Compound  Theory  Holes' ionisation threshold [eV]
10 µm of 4H-Al3GaN4, doped to 8e15 cm⁻³  Golden-rule ionisation rates on PBE orbitals with energies corrected to HSE06  5.83
2e15 cm-3 doped 3C-GaN of thickness 22 µm  Golden-rule ionisation rates on PBE orbitals with energies corrected to HSE06  4.15